amorphous InGaZnO4 of low density (4.75 g/cm³), O atom (bonded to 1 In, 1 Ga and 1 Zn; 3.20 Å from the defect) at interstitial H (charge -1; as H on metal; nearest metals In at 1.9 Å, In at 1.9 Å, Ga at 3.2 Å, Ga at 3.2 Å and Zn at 3.3 Å); LAK on r²SCAN geometries (remark: such values missed their lab check; a learned potential made the glass; usually not the lowest form at this charge; includes a lasting rearrangement of the glass); quadrupole coupling C_Q of ¹⁷O 4.75 MHz
a-SiO2 with OH coverage of 4.1 nm⁻², Al atom (in C2H6Al; bonded to 2 C, and to 2 O of the surface) of reacted AlMe3 (split into C2H6Al (on O) and CH3 (on Si)), coverage 0.69 per nm²; HSE06 ΔSCF on r²SCAN+rVV10 geometries (remark: its lab check passed, but had no case like this; one small patch, and a learned potential made the glass; the surface is metastable, as it has a lower form; its calibration, in a metal, may not carry over; other products may be lower); core-level Al 2p3/2 binding energy (from the vacuum level of the adsorbate-free surface, calibrated to one measured line) 79.07 eV